First-principles data

1. Ba$_{2}$WO$_{2}$N$_{2}$ (C2/m, no. 12): r²SCAN ΔE$_{f}$ -1.98 eV atom⁻¹
2. Fe$_{2}$TiO$_{4}$ (C2/m, no. 12): r2SCAN+U calculated band-gap energy 2.01 eV [experimental value: Fe2TiO4 (Fd-3m): band gap 2.12 eV]
3. ScMoO$_{3}$(021) slab (Pnma, no. 62): r²SCAN E$_{surf}$ 1.68 J/m²
4. ordered GaSe$_{0.5}$S$_{0.5}$ (Pmn2$_{1}$, no. 31): HSE calculated minimum vertical gap between the valence and conduction bands 2.73 eV
5. triple perovskite Ba$_{3}$CoTa$_{2}$O$_{9}$: r2SCAN+U overpotential for water oxidation to O₂ 0.62 V, reaction free energy of the OH* → O* step 1.85 eV, ΔG_OH* 0.24 eV, distance of the descriptor ΔG(*O) − ΔG(*OH) from 1.6 eV 0.25 eV
6. Li7Ti16N24 (Pmmm): r²SCAN magnetic moment 0.00 μ_B/atom
7. K$_{2}$PbO$_{2}$ (P$\bar{1}$, no. 2): HSE calculated band-gap energy 2.73 eV
8. NaNb$_{8}$O$_{14}$ (Pbam, no. 55): r²SCAN (remark: the magnetic order is undecided) largest site-resolved magnetic moment 0.07 Bohr magnetons, magnetization 0.04 T, absolute value of the spin polarization at E$_{F}$ 75 %, magnetic energy difference ΔE = E$_{other}$ − E$_{FM}$ (lowest-energy other order) 3 meV per magnetic atom
9. Ca$_{27}$HgC$_{27}$Se$_{8}$(20$\bar{2}$1) slab (P$\bar{6}$m2, no. 187): r²SCAN E$_{surf}$ 0.80 J/m²
10. SrLa2Co2O6 (C2/m): r2SCAN+U largest site-resolved magnetic moment 2.42 Bohr magnetons, magnetization 0.00 T, magnetic energy difference ΔE = E$_{other}$ − E$_{FM}$ (lowest-energy other order) -94 meV per magnetic atom
11. Cs2ZnTe2 (P42/mcm): GGA-PBEsol atomic volume 41.2 Å³/atom
12. melanothallite (Cu$_{2}$OCl$_{2}$): HSE calculated band-gap energy 3.14 eV
13. Ca$_{3}$CdZnAs$_{2}$Se$_{2}$ (R3m, no. 160): r2SCAN+rVV10 density 4.68 g/cm3, energy relative to competing phases 23 meV atom⁻¹, cohesive energy per atom 3.80 eV atom⁻¹
14. TlInCl$_{2}$ (P2$_{1}$3, no. 198): r2SCAN+rVV10 (on a learned potential's structures, which DFT didn't relax again where its forces were small, with any size correction from that potential's own relaxations) 3D Cl vacancy migration barrier 0.43 eV
15. Ruddlesden-Popper Sr$_{3}$Fe$_{2}$O$_{6}$: r2SCAN+U compression modulus 122 GPa
16. AgHgCdTe$_{3}$ (C2/m, no. 12): r2SCAN+rVV10 density 6.96 g/cm3, energy relative to competing phases 91 meV atom⁻¹, cohesive energy per atom 2.28 eV atom⁻¹, DOS at E$_{F}$ 0.42 per eV per atom